chalcopyrite MgSiP<sub>2</sub> [I-42d, #122] (-1.5% uniaxial strain along [001]) was studied in DFT-r2SCAN, where its mean transverse normal strain equals 0.546 %.